formula; symmetry; case; method; result
PbSi5C2Ge4; Cm; -; DFT (r2SCAN); V/N 19 Å3/atom
Zn3SeTe2; P3m1; +2% biaxial strain in the (0001) plane; r2SCAN+rVV10; directionally averaged hole effective mass (harmonic mean) 0.292 mₑ